{"formula": "(110) PtRbCsCl6 surface", "sg": "F-43m", "case": "slab thickness = 3.7 Å", "xc": "PBE", "specific surface energy [J/m²]": 0.11}
{"formula": "BiGaO3", "sg": "R3c", "case": "(11-20) surface, 11.0 Å film", "xc": "PBEsol", "specific surface energy [J/m²]": 1.04}
{"formula": "(100) ordered Sn0.5Ge1.5Pb surface", "sg": "I-4m2", "case": "slab thickness = 9.0 Å", "xc": "PET-OMat-S (machine-learned potential)", "specific surface energy [J/m²]": 0.51}
{"formula": "NbGe2", "sg": "P6222", "case": "(0001) surface, 4.5 Å film", "xc": "PBE", "specific surface energy [J/m²]": 1.58}